DFT results

amorphous InGaZnO₄ surface with OH at an areal density of 6.9 nm⁻², C atom (bonded to H and 2 C; one of 3 alike) of intact adsorbed pyridine, coverage 0.86 × 10¹⁴ cm⁻² | HSE06 ΔSCF on r2SCAN+rVV10 geometries (remark: its lab check passed, but had no case like this; one small patch, and a learned potential made the glass; the surface is metastable, as it has a lower form; a bond of the surface opens) | core-level C 1s binding energy (from the vacuum level of the adsorbate-free surface, calibrated to one measured line): 290.35 eV
NH2 adsorbed on α-cristobalite SiO2(101) with 4.9 Si-CH3 per nm², coverage 0.61 per nm², intact | RPBE-D3//r2SCAN+rVV10 (remark: not checked against measurements) | adsorption energy (negative if bound): -0.28 eV
m-hafnium oxide, substitutional molybdenum impurity at the hafnium site, charge -1, spin 3/2, about C1 symmetry, nucleus: O with 2 Hf at 2.00 to 2.11 Å and 1 Mo at 2.02 Å, 2.02 Å from the atom with the most spin | HSE06 | isotropic ¹⁷O hyperfine coupling a: 1.26 MHz | axial ¹⁷O hyperfine coupling b (A∥ = a + 2b): 1.87 MHz | quadrupole coupling eQVzz/h of ¹⁷O: -1.50 MHz | field-gradient asymmetry η: 0.58 | net spin on the atom (in its Voronoi cell): 0.091 electrons | net s spin on the atom (in its PAW sphere): -0.001 electrons
Ru(0001) (clean surface), surface Ru atom (bonded to 9 Ru, and to Mo of the adsorbate; 0.1 Å above the adsorbate-free surface's top heavy atom; one of 2 alike) beside the adsorbed product of the step MoCl3* → MoCl2* + Cl* (earlier: MoCl5 dissociates at its bond to Cl, then the fragment gives Cl to the face), coverage 0.99 × 10¹⁴ cm⁻² | r2SCAN ΔSCF on r2SCAN+rVV10 geometries (remark: its lab check passed, but had no case like this; the product may have lower forms) | core-level Ru 3d5/2 binding energy (from the Fermi level, calibrated to one measured line): 279.89 eV | core-level Ru 3d5/2 binding-energy shift (relative to the substrate's own line): -0.10 eV | initial-state part of the Ru 3d5/2 shift (relative to the substrate's own line): -0.21 eV | final-state (screening) part of the Ru 3d5/2 shift (relative to the substrate's own line): 0.11 eV